Calculated properties

Within HSE06 on r2SCAN geometries, an O atom (neighbours Ga at 1.98 Å (which has 5 O), In at 2.19 Å (4 O), In at 2.21 Å (5 O), In at 2.23 Å (5 O); 2.47 Å from the defect) at an O vacancy holding two H (charge 0; as two H on metals; the missing O was bonded to 2 In and 1 Ga; nearest metals Ga at 1.8 Å, In at 2.3 Å, In at 2.4 Å, Ga at 3.2 Å and Ga at 3.4 Å) in amorphous InGaZnO4 with a low mass density of 5.24 g cm⁻³ (remark: such values missed their lab check; a learned potential made the glass) is found to have a quadrupole coupling C_Q of ¹⁷O of 1.19 MHz and a field-gradient asymmetry η of 0.61.